Computed values

At the r2SCAN level, S on O's site in monoclinic HfO2 (P21/c) (on the O site with 3 Hf neighbours at a mean 2.08 Å, net spin 0 μB at charge +2 and 1 μB at charge +1) (remark: it has rearranged away from the named sites; one charge is never the lowest (negative U); the host also self-traps holes; such energies were too low in their lab check) shows a Franck-Condon photoionization energy for hole release from charge +2 of 3.82 eV.